Computed values

We ran SevenNet-l3i5 (machine-learned potential) on Mn2Co (P-3m1) (remark: doubtful) and found that its bulk modulus is 188 GPa.
When PtMoNb2 (P4/mmm) is calculated with MACE-MPA-0 (machine-learned potential), the lowest optical phonon at the zone centre (negative if imaginary) is 68.62 cm⁻¹.
When Li2SnO3 (Cmc21) is calculated with WC, the calculated smallest direct gap is 2.123 eV.
When CsC2O2 (C2/m) (uniaxial ε_[010] = +2.4%, ε⊥ = 0) is calculated with MS1, the calculated smallest direct gap is 3.460 eV.